rev-vdW-DF2//r2SCAN+rVV10 gives the reaction 1/2 O2(g) → O(surface) on Cl-capped Ge(111) (Cl:Ge = 1:1 in the top layer) carrying 21.7 adsorbed O per nm² (1.25 nm² supercell) (remark: r2SCAN+rVV10 missed its lab check on metals; a rebuilt layer, which a real surface needn't reach) a mean reaction energy (from zero up to this coverage) of -2.37 eV and a mean reaction energy (from 14.4 per nm² up to this coverage) of -2.56 eV.